Relaxed structures from a DFT study of interstitial B at the coincidence interface of NiAl(110) with Ru(0001)

They can include metastable forms and reference structures, such as a clean host or a free molecule. Learned potentials proposed many of the starting structures, and made any amorphous part.

A slab (Al56BNi56Ru60), relaxed in r2SCAN with the first 31 atoms held:
173
Lattice="0 8.0993 0 -11.4542 -4.0497 0 0 0 33.82" pbc="T T F"
Ru -9.828 -2.691 12.832
Ru -7.493 -1.33 12.831
Ru -9.79 0.003 12.825
Ru -7.493 1.337 12.831
Ru -2.93 1.274 12.824
Ru -9.828 2.698 12.832
Ru -0.677 2.729 12.812
Ru -5.188 2.769 12.822
Ru -7.566 4.053 12.847
Ru -5.188 5.337 12.822
Ru -0.677 5.376 12.812
Ru -2.93 6.832 12.824
Ru -5.289 0.003 12.898
Ru -0.582 0.003 12.871
Ru -2.924 4.053 12.949
Al -11.429 -2.158 15.034
Al -8.602 -2.04 15.035
Al -5.777 -1.868 15.041
Al -5.777 1.874 15.041
Al -8.602 2.047 15.035
Al -11.429 2.165 15.034
Al -2.874 2.255 15.046
Al -2.874 5.851 15.046
Ni -7.287 0.003 15.085
Ni -4.118 0.003 15.106
Ni -1.669 0.003 15.1
Ni -9.928 4.053 15.083
Ni -4.55 4.053 15.07
Ni -1.196 4.053 15.053
Ni -7.091 4.053 15.24
Ni -10.062 0.003 15.262
B -0.635 0.002 5.301
Ru -1.428 1.437 6.449
Ru -10.439 4.054 6.44
Ru -1.43 6.669 6.449
Ru -8.244 -2.691 6.513
Ru -5.953 -1.351 6.513
Ru -10.528 -1.314 6.514
Ru -8.238 0.007 6.515
Ru -3.714 0.006 6.518
Ru -10.526 1.321 6.515
Ru -5.954 1.356 6.513
Ru -8.245 2.698 6.513
Ru -3.683 2.702 6.517
Ru -5.977 4.055 6.519
Ru -1.385 4.054 6.51
Ru -3.683 5.404 6.517
Ru -9.798 -2.684 8.583
Ru -7.502 -1.343 8.597
Ru -9.79 0.003 8.569
Ru -5.22 0.003 8.577
Ru -0.626 0.003 8.579
Ru -2.924 1.349 8.586
Ru -7.502 1.351 8.599
Ru -9.798 2.691 8.583
Ru -5.217 2.709 8.595
Ru -0.626 2.703 8.588
Ru -7.508 4.054 8.577
Ru -2.927 4.053 8.596
Ru -5.218 5.397 8.596
Ru -0.627 5.405 8.588
Ru -2.925 6.757 8.584
Ru -8.27 -2.7 10.732
Ru -5.966 -1.348 10.733
Ru -8.265 0.003 10.738
Ru -3.709 0.003 10.714
Ru -1.389 1.343 10.738
Ru -5.965 1.355 10.732
Ru -8.27 2.707 10.732
Ru -3.672 2.702 10.741
Ru -10.544 4.053 10.693
Ru -5.995 4.053 10.743
Ru -1.403 4.053 10.679
Ru -3.671 5.404 10.741
Ru -1.389 6.763 10.739
Ru -10.56 -1.339 10.753
Ru -10.561 1.345 10.753
Ni -10.041 -2.045 17.094
Ni -7.16 -2.002 17.095
Al -8.601 0.003 17.136
Al -5.716 0.003 17.073
Al -0.038 0.003 17.058
Ni -7.16 2.008 17.095
Ni -4.3 2.037 17.065
Ni -1.449 2.038 17.062
Ni -10.041 2.051 17.094
Al -8.59 4.053 17.118
Al -2.874 4.053 17.076
Ni -4.3 6.068 17.065
Ni -1.449 6.068 17.062
Al -2.88 0.003 17.159
Al -5.722 4.053 17.171
Al -0.026 4.053 17.158
Al -8.601 -2.022 19.129
Al -5.73 -2.019 19.128
Ni -10.038 0.003 19.142
Ni -7.156 0.003 19.115
Ni -4.312 0.003 19.135
Ni -1.437 0.003 19.126
Al -8.601 2.028 19.129
Al -5.73 2.025 19.129
Al -2.874 2.029 19.123
Al -0.018 2.024 19.124
Ni -10.044 4.053 19.103
Ni -7.169 4.053 19.145
Ni -4.289 4.053 19.14
Ni -1.457 4.053 19.137
Al -2.874 6.077 19.123
Al -0.018 6.081 19.124
Ni -10.035 -2.019 21.153
Ni -7.17 -2.025 21.155
Al -8.597 0.003 21.154
Al -5.74 0.003 21.157
Al -2.873 0.003 21.154
Al -0.008 0.003 21.152
Ni -10.035 2.024 21.153
Ni -7.169 2.031 21.156
Ni -4.304 2.027 21.159
Ni -1.442 2.026 21.158
Al -8.609 4.052 21.152
Al -5.735 4.053 21.159
Al -2.872 4.053 21.164
Al -0.014 4.052 21.158
Ni -4.303 6.078 21.16
Ni -1.442 6.079 21.156
Al -8.602 -2.022 23.173
Al -5.738 -2.022 23.175
Ni -10.033 0.003 23.195
Ni -7.17 0.003 23.192
Ni -4.306 0.003 23.192
Ni -1.44 0.003 23.19
Al -8.602 2.027 23.173
Al -5.738 2.028 23.175
Al -2.873 2.027 23.177
Al -0.01 2.027 23.175
Ni -10.033 4.052 23.191
Ni -7.172 4.053 23.194
Ni -4.305 4.053 23.196
Ni -1.441 4.052 23.197
Al -2.873 6.078 23.177
Al -0.01 6.078 23.174
Ni -10.032 -2.021 25.184
Ni -7.17 -2.023 25.184
Al -8.601 0.003 25.212
Al -5.738 0.003 25.212
Al -2.873 0.003 25.21
Al -0.01 0.003 25.212
Ni -10.033 2.027 25.185
Ni -7.17 2.028 25.185
Ni -4.306 2.028 25.184
Ni -1.442 2.028 25.186
Al -8.602 4.052 25.212
Al -5.738 4.053 25.212
Al -2.874 4.053 25.216
Al -0.009 4.053 25.214
Ni -4.306 6.077 25.186
Ni -1.441 6.077 25.185
Ni -10.032 0.003 27.126
Ni -7.171 0.003 27.124
Ni -4.304 0.003 27.124
Ni -1.443 0.003 27.124
Ni -10.032 4.053 27.124
Ni -7.169 4.053 27.125
Ni -4.308 4.053 27.126
Ni -1.44 4.053 27.127
Al -8.601 -2.022 27.307
Al -5.738 -2.021 27.306
Al -8.601 2.028 27.307
Al -5.738 2.027 27.307
Al -2.874 2.028 27.306
Al -0.009 2.027 27.307
Al -2.874 6.077 27.306
Al -0.01 6.078 27.307
